{"compound": "tetragonal Rh3IrY2Ge4", "space_group": "P-4m2, tetragonal", "system": "neutral yttrium vacancy, 30-atom supercell, elemental reference states", "method": "LDA", "remark": "doubtful: it includes the strain energy of another functional's geometry", "defect formation energy [eV]": 4.37}
{"compound": "monoclinic BaH4O2Br2", "space_group": "C2/c, monoclinic", "system": "neutral oxygen vacancy, 36-atom supercell, elemental reference states", "method": "AM05", "remark": "doubtful: it includes the strain energy of another functional's geometry", "defect formation energy [eV]": 3.40}
{"compound": "orthorhombic Sn3Si5", "space_group": "Pmm2, orthorhombic", "system": "neutral antisite silicon on the tin sublattice (site 1 of 3), Si-rich case, periodic cell with 32 atoms", "method": "r2SCAN", "defect formation energy [eV]": 0.27}
{"compound": "tetragonal InTiHf2N", "space_group": "P4/mmm, tetragonal", "system": "neutral antisite titanium on the indium sublattice, 30-atom supercell, elemental reference states", "method": "PET-MAD-S 1.6 (machine-learned potential)", "defect formation energy [eV]": 0.18}
{"compound": "orthorhombic Hg2CdTe3", "space_group": "Pmm2, orthorhombic", "system": "neutral mercury vacancy (site 3 of 3), 24-atom supercell, elemental reference states", "method": "r2SCAN", "remark": "doubtful", "defect formation energy [eV]": 1.82}
{"compound": "tetragonal MoGeO4", "space_group": "I4_1md, tetragonal", "system": "neutral germanium vacancy, 24-atom supercell, elemental reference states", "method": "r2SCAN+rVV10", "remark": "doubtful: it includes the strain energy of another functional's geometry", "defect formation energy [eV]": 2.79}
{"compound": "Nb3Rh", "space_group": "Fm-3m", "system": "neutral Rh vacancy, 32-atom cell, Nb-rich", "method": "PBEsol", "defect formation energy [eV]": 2.72}
{"compound": "monoclinic CdK2N12", "space_group": "C2/m, monoclinic", "system": "neutral oxygen interstitial, 45-atom supercell, elemental reference states", "method": "vdW-DF2", "remark": "doubtful: it includes the strain energy of another functional's geometry", "defect formation energy [eV]": -0.68}
{"compound": "monoclinic AgSr5O6", "space_group": "C2/m, monoclinic", "system": "neutral strontium self-interstitial, 36-atom supercell, elemental reference states", "method": "GAM", "remark": "doubtful: it includes the strain energy of another functional's geometry", "defect formation energy [eV]": -1.04}
{"compound": "hexagonal V3TaTe8", "space_group": "P-6m2, hexagonal", "system": "neutral tellurium vacancy (site 2 of 4), 36-atom supercell, elemental reference states", "method": "HSE06+D3(BJ)", "remark": "doubtful: it includes the strain energy of another functional's geometry", "defect formation energy [eV]": 2.05}
{"compound": "Hf3S2SeTe3", "space_group": "Cm", "system": "neutral Te-on-S antisite (site 2 of 2), 27-atom cell, from the pure elements", "method": "optB88-vdW", "remark": "doubtful: it includes the strain energy of another functional's geometry", "defect formation energy [eV]": 1.50}
{"compound": "trigonal Cu2BaGeS4", "space_group": "P3_121, trigonal", "system": "neutral copper vacancy, 24-atom supercell, elemental reference states", "method": "BEEF-vdW", "remark": "doubtful: it includes the strain energy of another functional's geometry", "defect formation energy [eV]": 0.72}
{"compound": "rhombohedral Al3InZn2O8", "space_group": "R-3m, rhombohedral", "system": "neutral antisite aluminum on the zinc sublattice, 28-atom supercell, elemental reference states", "method": "MACE-MPA-0 (machine-learned potential)", "defect formation energy [eV]": -2.35}
{"compound": "rhombohedral AuPd2RhMg4", "space_group": "R-3m, rhombohedral", "system": "neutral gold vacancy, 32-atom supercell, elemental reference states", "method": "r2SCAN+SOC", "remark": "doubtful: it includes the strain energy of another functional's geometry", "defect formation energy [eV]": 1.44}
{"compound": "hexagonal La2Cu2GeSn", "space_group": "P-6m2, hexagonal", "system": "neutral lanthanum vacancy, 24-atom supercell, elemental reference states", "method": "r2SCAN+SOC", "remark": "doubtful: it includes the strain energy of another functional's geometry", "defect formation energy [eV]": 4.37}
{"compound": "Au4Cu3In", "space_group": "C2/m", "system": "neutral Au-on-In antisite, 32-atom cell, from the pure elements", "method": "AM05", "remark": "doubtful: it includes the strain energy of another functional's geometry", "defect formation energy [eV]": 0.51}
{"compound": "rhombohedral SnMgC2O6", "space_group": "R-3, rhombohedral", "system": "neutral tin vacancy, 40-atom supercell, elemental reference states", "method": "PBEsol", "defect formation energy [eV]": 2.35}
{"compound": "tetragonal AlNbHf2", "space_group": "P4/mmm, tetragonal", "system": "neutral aluminum vacancy, 32-atom supercell, elemental reference states", "method": "HSE06", "remark": "doubtful: it includes the strain energy of another functional's geometry", "defect formation energy [eV]": 3.01}
{"compound": "monoclinic Nb2PtS4Se2", "space_group": "C2/m, monoclinic", "system": "neutral sulfur vacancy (next to 3 Nb), 27-atom supercell, elemental reference states", "method": "rVV10", "defect formation energy [eV]": 2.00}
{"compound": "triclinic Pb2STe", "space_group": "P-1, triclinic", "system": "neutral sulfur vacancy, 32-atom supercell, elemental reference states", "method": "r2SCAN+rVV10+SOC", "remark": "doubtful: it includes the strain energy of another functional's geometry", "defect formation energy [eV]": 2.03}
{"compound": "monoclinic NpSi2", "space_group": "C2/c, monoclinic", "system": "neutral silicon self-interstitial, Si-rich case, periodic cell with 24 atoms", "method": "PET-OMat-S (machine-learned potential)", "defect formation energy [eV]": 2.18}
{"compound": "monoclinic Ga2InP2Sb", "space_group": "Cm, monoclinic", "system": "neutral antisite antimony on the indium sublattice, 36-atom supercell, elemental reference states", "method": "PET-OMat-S (machine-learned potential)", "defect formation energy [eV]": 1.65}
{"compound": "tetragonal In2CuLiSe4", "space_group": "I-42m, tetragonal", "system": "neutral indium vacancy, 32-atom supercell, elemental reference states", "method": "PBEsol", "remark": "doubtful", "defect formation energy [eV]": 3.51}
{"compound": "TaW3S5Te3", "space_group": "Pm", "system": "neutral Ta-on-Te antisite (site 2 of 3), 24-atom cell, from the pure elements", "method": "rVV10", "defect formation energy [eV]": 2.78}
{"compound": "tetragonal In8IrLa2", "space_group": "P4/mmm, tetragonal", "system": "neutral antisite indium on the lanthanum sublattice, 33-atom supercell, elemental reference states", "method": "PBEsol", "defect formation energy [eV]": 2.96}
{"compound": "pyrope garnet Al2Mg3Si3O12", "system": "neutral oxygen vacancy, 80-atom supercell, elemental reference states", "method": "r2SCAN", "defect formation energy [eV]": 6.36}
{"compound": "Mo3RuFe8", "space_group": "P3m1", "system": "neutral Mo vacancy (next to 12 Fe and 4 Mo), 36-atom cell, from the pure elements", "method": "r2SCAN", "remark": "doubtful", "defect formation energy [eV]": 3.14}
{"compound": "tetragonal ZnRh3W2", "space_group": "P4/mmm, tetragonal", "system": "neutral antisite zinc on the rhodium sublattice (next to 4 Rh, 4 W and 4 Zn), 24-atom supercell, elemental reference states", "method": "PBEsol", "defect formation energy [eV]": 0.79}
{"compound": "monoclinic AuMgKSe2", "space_group": "P2/c, monoclinic", "system": "neutral antisite magnesium on the gold sublattice, 30-atom supercell, elemental reference states", "method": "HSE06", "remark": "doubtful: it includes the strain energy of another functional's geometry", "defect formation energy [eV]": -0.07}
{"compound": "HfIr2Zn", "space_group": "Fm-3m", "system": "neutral Zn vacancy, 32-atom cell, from the pure elements", "method": "mBEEF", "remark": "doubtful: it includes the strain energy of another functional's geometry", "defect formation energy [eV]": 2.69}
{"compound": "orthorhombic AgPtMo5Nb", "space_group": "Pmm2, orthorhombic", "system": "neutral antisite molybdenum on the silver sublattice, 32-atom supercell, elemental reference states", "method": "r2SCAN+rVV10+SOC", "remark": "doubtful: it includes the strain energy of another functional's geometry", "defect formation energy [eV]": -1.48}
{"compound": "Y9Al3N2", "space_group": "P-3m1", "system": "neutral N interstitial, 28-atom cell, from the pure elements", "method": "PET-MAD-S 1.6 (machine-learned potential)", "defect formation energy [eV]": -4.93}